DFT results

monoclinic LiInGaI3 (P2_1/m) | r²SCAN+rVV10 | Bader partial charge averaged over Li sites 0.89 e | Bader partial charge averaged over In sites 0.64 e | Bader partial charge averaged over Ga sites 0.54 e | Bader partial charge averaged over I sites -0.69 e
trigonal RbKZn2Sb2 (P-3m1) | r²SCAN+rVV10 | Bader partial charge averaged over Rb sites 0.75 e | Bader partial charge averaged over K sites 0.77 e | Bader partial charge averaged over Zn sites 0.17 e | Bader partial charge averaged over Sb sites -0.93 e